DFT results

We ran r2SCAN on BaSrMnWO6 [F-43m] and found that its total magnetic moment per atom is 0.5 μ_B/atom.
When Fe4P [P-43m, cubic] is calculated with PBE, the total magnetic moment per atom is 1.6 μ_B/atom.